{"formula": "triclinic Al4Sr3O9", "sg": "P-1", "xc": "GW (G0W0@r2SCAN)", "calculated minimum direct band gap [eV]": 6.88, "Z factor at the valence band edge": 0.79, "Z factor at the conduction band edge": 0.87, "calculated Eg^SOC [eV]": 6.74, "calculated minimum direct band gap with spin-orbit coupling [eV]": 6.88}
{"formula": "rhombohedral PtKCsH2", "sg": "R3m", "xc": "HSE", "calculated minimum direct band gap [eV]": 3.40, "calculated Eg^SOC [eV]": 3.00, "calculated minimum direct band gap with spin-orbit coupling [eV]": 3.10}
{"formula": "tetragonal CrBa4As4", "sg": "P4_2/nmc", "xc": "HSE", "calculated minimum direct band gap [eV]": 0.85}
{"formula": "CsCeO(AsO4)", "sg": "C2/c", "xc": "r²SCAN", "calculated minimum direct band gap [eV]": 2.18}
{"formula": "rhombohedral CdTlF3", "sg": "R3c", "xc": "HSE", "calculated minimum direct band gap [eV]": 5.15, "calculated Eg^SOC [eV]": 5.01, "calculated minimum direct band gap with spin-orbit coupling [eV]": 5.01}
{"formula": "triclinic MoVFeO7", "sg": "P-1", "xc": "HSE", "calculated minimum direct band gap [eV]": 3.73}
{"formula": "orthorhombic ZnTmCsTe3", "sg": "Cmcm", "xc": "HSE", "remark": "4f levels left out", "calculated minimum direct band gap [eV]": 2.11, "calculated Eg^SOC [eV]": 1.86, "calculated minimum direct band gap with spin-orbit coupling [eV]": 1.88}
{"formula": "tetragonal CrCu2Cs2S4", "sg": "P4_2/mcm", "xc": "HSE", "calculated minimum direct band gap [eV]": 1.76}